DFT results

[r2SCAN] a Si dangling bond (backed by three N) with added SH near the interface of Si3N4 on the polar faces of GaN, 5.1 Å into the amorphous Si3N4 from interface 2, the N face, (000-1), of GaN against Si3N4 (remark: one site in one model; the site was built around H, so may be tight; a lower structure may be missing; the passivant also bonds to other atoms; its rebonding leaves an atom further out short of a bond; its depth differs with its charge; not checked against measurements): passivation reaction energy (negative if exothermic) exchanging atoms with orthorhombic S8 and H2 molecules (Fermi level at mid-gap of GaN) = -1.11 eV, passivation reaction energy (negative if exothermic) from H2S, releasing 1/2 H2 (Fermi level at mid-gap of GaN) = -0.83 eV